First-principles data

According to DFT (r2SCAN), HfMnF$_6$ (R$\bar{3}$, no. 148) has a ΔH$_f$ of -3.64 eV per atom.
At the rVV10 level, a 2D form of SnPdSe$_4$ (P2/m, no. 10) (thickness 1 layer) shows a ΔH$_f$ of -0.15 eV per atom.